Calculated properties

[r²SCAN+rVV10 on rescaled r²SCAN geometries] cubic Cu (No. 225), B–vacancy complex (remark: not checked against measurements): log10 of the vacancy concentration per host atom required to trap 50% of the B at 100 °C = -19.6, log10 of the vacancy concentration per host atom required to trap 50% of the B at 400 °C = -11.8, log10 of the vacancy concentration per host atom required to trap 50% of the B at 800 °C = -8.2
[DFT-r2SCAN] TaN (P-6m2), B trapped at a vacancy of N (remark: not checked against measurements): log10 of the vacancy concentration per host atom required to trap 50% of the B at 100 °C = -103.2, log10 of the vacancy concentration per host atom required to trap 50% of the B at 400 °C = -56.9, log10 of the vacancy concentration per host atom required to trap 50% of the B at 800 °C = -35.5
[r²SCAN+rVV10 on rescaled r²SCAN geometries] cubic AlNi3 (No. 221), B bound to the Ni vacancy (remark: not checked against measurements; run without spin, though r2SCAN would give the crystal moments): log10 of the vacancy concentration per host atom required to trap 50% of the B at 100 °C = -8.1, log10 of the vacancy concentration per host atom required to trap 50% of the B at 400 °C = -5.0, log10 of the vacancy concentration per host atom required to trap 50% of the B at 800 °C = -3.6
[PBEsol on rescaled r²SCAN geometries] cubic Rh (No. 225), B–vacancy complex (remark: not checked against measurements): log10 of the vacancy concentration per host atom required to trap 50% of the B at 100 °C = -12.0, log10 of the vacancy concentration per host atom required to trap 50% of the B at 400 °C = -7.2, log10 of the vacancy concentration per host atom required to trap 50% of the B at 800 °C = -5.0
[PBEsol on rescaled r²SCAN geometries] tetragonal AlTi (No. 123), B bound to the Al vacancy (remark: not checked against measurements; run without spin, though r2SCAN would give the crystal moments): log10 of the vacancy concentration per host atom required to trap 50% of the B at 100 °C = -20.2, log10 of the vacancy concentration per host atom required to trap 50% of the B at 400 °C = -12.1, log10 of the vacancy concentration per host atom required to trap 50% of the B at 800 °C = -8.4
[r²SCAN+rVV10 on rescaled r²SCAN geometries] orthorhombic NiSi (No. 62), B bound to the Si vacancy (remark: not checked against measurements): log10 of the vacancy concentration per host atom required to trap 50% of the B at 100 °C = -35.3, log10 of the vacancy concentration per host atom required to trap 50% of the B at 400 °C = -19.9, log10 of the vacancy concentration per host atom required to trap 50% of the B at 800 °C = -12.8
[PBEsol on rescaled r²SCAN geometries] hexagonal Ru (No. 194), B–vacancy complex (remark: not checked against measurements): log10 of the vacancy concentration per host atom required to trap 50% of the B at 100 °C = -30.3, log10 of the vacancy concentration per host atom required to trap 50% of the B at 400 °C = -17.6, log10 of the vacancy concentration per host atom required to trap 50% of the B at 800 °C = -11.8
[DFT-r2SCAN] cubic W (No. 229), B–vacancy complex (remark: not checked against measurements): log10 of the vacancy concentration per host atom required to trap 50% of the B at 100 °C = -40.8, log10 of the vacancy concentration per host atom required to trap 50% of the B at 400 °C = -23.1, log10 of the vacancy concentration per host atom required to trap 50% of the B at 800 °C = -14.9
[DFT-r2SCAN] TiAl3 (I4/mmm), B trapped at a vacancy of Al, the lowest of the inequivalent Al sites (remark: not checked against measurements): log10 of the vacancy concentration per host atom required to trap 50% of the B at 100 °C = -25.2, log10 of the vacancy concentration per host atom required to trap 50% of the B at 400 °C = -14.5, log10 of the vacancy concentration per host atom required to trap 50% of the B at 800 °C = -9.5
[RPBE on rescaled r²SCAN geometries] tetragonal WSi2 (No. 139), B bound to the Si vacancy (remark: not checked against measurements): log10 of the vacancy concentration per host atom required to trap 50% of the B at 100 °C = -42.9, log10 of the vacancy concentration per host atom required to trap 50% of the B at 400 °C = -24.2, log10 of the vacancy concentration per host atom required to trap 50% of the B at 800 °C = -15.6
[PBEsol on rescaled r²SCAN geometries] orthorhombic RhSi (No. 62), B bound to the Si vacancy (remark: not checked against measurements): log10 of the vacancy concentration per host atom required to trap 50% of the B at 100 °C = -36.5, log10 of the vacancy concentration per host atom required to trap 50% of the B at 400 °C = -20.6, log10 of the vacancy concentration per host atom required to trap 50% of the B at 800 °C = -13.2